Simulation summary

RbBe2(BO3)F2 (space group R32, No. 155) was studied in r²SCAN, where its oxygen electric field gradient (V_zz) equals 6.01 ×10²¹ V/m², its (V_xx − V_yy)/V_zz at the O site equals 0.60, its absolute value of eQV_zz/h at the oxygen nucleus equals 3.72 MHz, its highest pure quadrupole resonance frequency of oxygen equals 1.05 MHz, its fluorine electric field gradient (V_zz) equals 5.35 ×10²¹ V/m² and its (V_xx − V_yy)/V_zz at the F site equals 0.00.

Within r²SCAN+rVV10, CsRbVS3 (space group C2/m, No. 12) is found to have a cesium electric field gradient (V_zz) of 2.46 ×10²¹ V/m², a (V_xx − V_yy)/V_zz at the Cs site of 0.13, an absolute value of eQV_zz/h at the cesium nucleus of 0.204 MHz, a highest pure quadrupole resonance frequency of cesium of 0.044 MHz, a rubidium electric field gradient (V_zz) of -2.29 ×10²¹ V/m² and a (V_xx − V_yy)/V_zz at the Rb site of 0.85.

Within r²SCAN+U+rVV10, MnP5O15 (space group P21/m, No. 11) is found to have a manganese electric field gradient (V_zz) of -4.80 ×10²¹ V/m², a (V_xx − V_yy)/V_zz at the Mn site of 0.11, an absolute value of eQV_zz/h at the manganese nucleus of 38.3 MHz and a highest pure quadrupole resonance frequency of manganese of 11.5 MHz.

Within r²SCAN+rVV10, HgIn2Te3Se (space group P1, No. 1) is found to have a selenium electric field gradient (V_zz) of -15.7 ×10²¹ V/m² and a (V_xx − V_yy)/V_zz at the Se site of 0.42.

LiNbO3-type MnSnO3 was studied in r²SCAN+U, where its oxygen electric field gradient (V_zz) equals 7.45 ×10²¹ V/m², its (V_xx − V_yy)/V_zz at the O site equals 0.46, its absolute value of eQV_zz/h at the oxygen nucleus equals 4.61 MHz and its highest pure quadrupole resonance frequency of oxygen equals 1.33 MHz.

Y2Ir3Al (space group R-3m, No. 166) was studied in r²SCAN, where its yttrium electric field gradient (V_zz) equals 2.63 ×10²¹ V/m², its (V_xx − V_yy)/V_zz at the Y site equals 0.00, its aluminum electric field gradient (V_zz) equals -2.77 ×10²¹ V/m², its (V_xx − V_yy)/V_zz at the Al site equals 0.00, its absolute value of eQV_zz/h at the aluminum nucleus equals 9.80 MHz and its highest pure quadrupole resonance frequency of aluminum equals 2.94 MHz.

Within r²SCAN, AuScSnS3 (space group Cmcm, No. 63) is found to have a scandium electric field gradient (V_zz) of 2.26 ×10²¹ V/m², a (V_xx − V_yy)/V_zz at the Sc site of 0.08, an absolute value of eQV_zz/h at the scandium nucleus of 12.0 MHz, a highest pure quadrupole resonance frequency of scandium of 2.57 MHz, a tin electric field gradient (V_zz) of 13.2 ×10²¹ V/m² and a (V_xx − V_yy)/V_zz at the Sn site of 0.70.

C10H8CdCl2I2N2 (space group P21/c, No. 14) was studied in r²SCAN+rVV10, where its iodine electric field gradient (V_zz) equals -21.8 ×10²¹ V/m², its (V_xx − V_yy)/V_zz at the I site equals 0.13, its absolute value of eQV_zz/h at the iodine nucleus equals 363 MHz, its highest pure quadrupole resonance frequency of iodine equals 108 MHz, its chlorine electric field gradient (V_zz) equals 35.8 ×10²¹ V/m² and its (V_xx − V_yy)/V_zz at the Cl site equals 0.10.